* monoclinic ZrO2, Hf_{Zr}–N_{O} pair, charge +2, spin 1/2, on the O site with 3 Zr at a mean 2.09 Å, about C1 symmetry, nucleus: Zr with 7 O at 2.07 to 2.31 Å, 3.15 Å from the atom with the most spin: HSE06 (remark: the isotropic part is numerically unsure by about 3 MHz; the isotropic part lacks core polarization) isotropic hyperfine parameter a for zirconium-91 -12.4 MHz